Simulation summary

fcc Pt | DFT (LDA) | D(E) averaged from about 0.2 eV below to about 0.2 eV above EF: 1.742 states/eV per atom | ⟨vF⟩: 4.472 10⁵ m/s | free-carrier plasma energy averaged over all directions: 9.061 eV | direction-averaged ρλ: 3.414 10⁻¹⁶ Ω m²; vs observed: plasma energy 5.1 eV
TiRuSb [F-43m], on the lattice of TiNiSb | DFT-PBEsol | D(E) averaged from about 0.2 eV below to about 0.2 eV above EF: 1.357 states/eV per atom | ⟨vF⟩: 2.493 10⁵ m/s | free-carrier plasma energy averaged over all directions: 4.087 eV | direction-averaged ρλ: 8.496 10⁻¹⁶ Ω m²